1. intermetallic MgHfZr (I4mm, no. 107): r2SCAN meta-GGA ΔHf 0.01 eV/atom
2. Ni2F5 (nickel fluoride) (C2/c, no. 15): r2SCAN+U G-modulus 25 GPa, Young's modulus of elasticity 69 GPa
3. orthorhombic YTiO3: r2SCAN+U, quasi-harmonic to first order directionally averaged coefficient of linear thermal expansion αL at room temperature from r2SCAN+U 10.1 ppm/°C, mean linear thermal expansion coefficient from 300 to 1000 K calculated with r2SCAN+U 11.5 ppm/°C, thermodynamic Grüneisen parameter at room temperature from r2SCAN with a Hubbard U correction 1.93, αK_T at room temperature from r²SCAN+U 5.42 MPa/K
4. Zr2Al4C5 (zirconium aluminum carbide) (R-3m, no. 166): Meep, on r2SCAN+D4 wire-grid PER at 248 nm 44.5 dB, wire-grid transmission for the passed polarisation at 248 nm 41 %